First-principles data

Calculations on MnTa3 [P4/mmm, No. 123] with DFT-PBEsol yield a density of electronic states g(E) within roughly 0.2 eV on either side of the Fermi level of 0.981 states/eV per atom, a mean magnitude of the group velocity on the Fermi surface of 4.577 10⁵ m/s, an arithmetic mean of the Voigt and Reuss shear moduli of 63.76 GPa, a Young's modulus E in the Hill approximation of 174.7 GPa, a single-crystal elastic constant C11 of 299.8 GPa and a single-crystal elastic constant C12 of 204.4 GPa. Calculations on Ag3Ir2 [R-3m, No. 166] with rVV10 yield a density of electronic states g(E) within roughly 0.2 eV on either side of the Fermi level of 0.900 states/eV per atom. Calculations on ZrNi4Ag [F-43m] (+2.4% biaxial strain in the (001) plane, other dimensions held) with DFT-PBEsol yield a density of electronic states g(E) within roughly 0.2 eV on either side of the Fermi level of 0.736 states/eV per atom, a Drude plasma energy ħω_p averaged over directions of 3.409 eV, a ħω_p,ab of 3.374 eV, a ħω_p,c of 3.476 eV, a direction-averaged ρλ of 12.79 10⁻¹⁶ Ω m² and an in-plane ρ0 × λ (⊥ c) of 12.97 10⁻¹⁶ Ω m². With DFT-r2SCAN, we obtain for MnFe2Si [Fm-3m] a density of electronic states g(E) within roughly 0.2 eV on either side of the Fermi level of 0.912 states/eV per atom, a mean magnitude of the group velocity on the Fermi surface of 1.554 10⁵ m/s, a degree of spin polarisation around EF of 99.43 % and a maximum local spin moment of 2.843 μB.